r2SCAN+rVV10 predicts that tetragonal La2SrTe4 (space group I-42d) has an elastic constant (C11) of 97.2 GPa, an elastic constant (C12) of 23.4 GPa, an elastic constant (C13) of 24.4 GPa, an elastic constant (C33) of 95.8 GPa, an elastic constant (C44) of 23.0 GPa and an elastic constant (C66) of 21.2 GPa.